Calculated properties

Formula	Symmetry	System	Method	Displacement of Ag from the lattice site [Å]
GaInZnO4	R3m	Ga-site Ag, ordered structure, neutral charge state	r2SCAN	0.02